Ga2InAs3 in Imm2, point defect Si_As (next to 3 Ga and 1 In), 1 out of 15 by PBEsol -> a-axis lattice constant 4.093 Å, b lattice parameter 12.32 Å, unit-cell edge length c 5.838 Å, average nearest-neighbor distance at the 4-coordinate dopant site 2.444 Å, relative change in volume per atom -0.276 %
Lu2Y2La2O9 in P3m1, point defect V_O (q = 0) (next to 1 Lu and 3 Y), relative to the pure elements, supercell of 45 atoms by MACE-MPA-0 (machine-learned potential) -> E_form 5.93 eV
LiTlIBr in R3m by PET-MAD-S 1.6 (machine-learned potential) -> average volume per atom 31.1 A^3/atom
(11-20)-oriented ordered InP0.5As0.5 surface in P3m1, thickness t = 4.2 Å by LDA -> EA 3.78 eV
(0001)-oriented D019 SnNi3 surface, thickness t = 10.5 Å by PBEsol (remark: doubtful) -> DOS within ~0.2 eV of E_F 0.849 states/eV per atom
Pb2Hf2Sr2As in Cc by PBE -> average volume per atom 28.9 A^3/atom
GeIn2Te4, point defect Ge_In (q = 0) in a sheet, relative to the pure elements, supercell of 28 atoms by LDA (remark: doubtful: it includes the strain energy of another functional's geometry) -> E_form 0.68 eV
ScBiO3 in R3c, point defect Mn_Sc, 1 out of 6 by B3LYP -> theoretical largest spacing between adjacent energy levels near the Fermi level 3.433 eV, theoretical HOMO-LUMO energy gap ΔE_HL 3.433 eV, total spin magnetic moment of the cell 4 Bohr magnetons, largest local magnetic moment (spin contribution) 3.692 Bohr magnetons